{"formula": "p(2×1)-O/Mo(110) (0.5 ML, threefold hollow)", "case": "surface Mo atom (bonded to O and 10 Mo, and to N of the adsorbate; 1.0 Å below the adsorbate-free surface's top heavy atom) beside reacted Hf(NEt2)4 (split into C12H30HfN3 (on O) and C4H10N (on Mo)), adsorption density 0.55 nm⁻²", "xc": "RPBE ΔSCF on r²SCAN+rVV10 geometries", "remark": "its lab check passed, but had no case like this; other products may be lower", "Mo 3d5/2 binding energy (referenced to the Fermi level, calibrated to one measured line) [eV]": 228.11, "binding energy offset of the molybdenum 3d5/2 photoemission peak from the substrate's own peak [eV]": 0.21}